Computed values

As measured, SiC (3C, F-43m) has a smallest direct gap of 6.0 eV (298 K).
Task: estimate the DFT-PBEsol result for 4H-carborundum.
Answer: calculated min. direct gap 3.231 eV